SrSO2 (space group Aea2) was studied in DSH, where its calculated bandgap equals 4.74 eV.
a (010)-oriented GaS2SbTe surface (space group Cc, #9) (film thickness 9.3 Å) was studied in HISS, where its calculated bandgap equals 1.47 eV.
The (0001) surface of NbNi3 (space group P63/mmc) (4.3 Å film) was studied in r2SCAN, where its calculated bandgap equals 0.00 eV.
Nb2O3S5TiV (space group Cm, #8) was studied in HSE06, where its calculated bandgap equals 0.00 eV.
Within HSE06, FeIn2Ni5Pt8 (space group Fmmm, #69) is found to have a calculated bandgap of 0.00 eV.
post-perovskite calcium metastannate was studied in HSE06, where its calculated bandgap equals 4.38 eV. In the lab, CaSnO3 (orthorhombic perovskite) shows a band gap of 4.4 eV.
Ba2LaRuS6 (space group Fm-3m) was studied in PBEsol+DMFT (remark: not the ground state), where its calculated bandgap equals 0.00 eV.
The (100) surface of CaAg2Zn2 (space group I4/mmm) (8.3 Å film) was studied in HSE06, where its calculated bandgap equals 0.00 eV.
Within rVV10, the (001) surface of Ti2ZnN (space group Cmcm) (6.2 Å film) is found to have a calculated bandgap of 0.00 eV.
Within r²SCAN+rVV10, the (010) surface of Ti6RuCu5 (space group Cmm2) (6.5 Å film) is found to have a calculated bandgap of 0.00 eV.
Within PBEsol0, K2MgSSe3Zr (space group Pm, #6) is found to have a calculated bandgap of 2.41 eV.
a (001)-oriented Mg3N3W surface (space group Cmcm, #63) (film thickness 4.4 Å) was studied in r2SCAN, where its calculated bandgap equals 0.24 eV.
CIn2Ni6 (space group Fm-3m, #225) was studied in HSE06, where its calculated bandgap equals 0.00 eV.
The (010) surface of Cu2AsSe2S (space group Cmc21) (11.0 Å film) was studied in LDA, where its calculated bandgap equals 0.00 eV.
iridium (Ir) (space group R-3m, #166) was studied in HISS, where its calculated bandgap equals 0.00 eV. In the lab, Ir (phase not stated) shows a band gap of 0 eV (metallic, no gap).
Lu4Na4S7Se (space group R3m, #160) was studied in r2SCAN, where its calculated bandgap equals 2.57 eV.
AuPd5 (space group C2/m, #12) was studied in MVS, where its calculated bandgap equals 0.00 eV.
B2NbV (space group I41md, #109) was studied in LDA, where its calculated bandgap equals 0.00 eV.
Within HSE12s, a (110)-oriented Al5CoCuPt surface (space group P4mm, #99) (film thickness 4.0 Å) is found to have a calculated bandgap of 0.00 eV.
Cr4VW3 (space group P4/mmm, #123) was studied in HSEsol, where its calculated bandgap equals 0.00 eV.
Within r2SCAN, Co11Pb3Si2 (space group P4/mmm, #123) is found to have a calculated bandgap of 0.00 eV.
Within WC, the (100) surface of SrAgTaS4 (space group P21/m) (11.8 Å film) is found to have a calculated bandgap of 1.67 eV.
a (11-20)-oriented CRhTi2 surface (space group R-3m, #166) (film thickness 7.4 Å) was studied in HSE12, where its calculated bandgap equals 0.00 eV.
Al4Co5Cr (space group P4/mmm, #123) was studied in HSEsol, where its calculated bandgap equals 0.00 eV.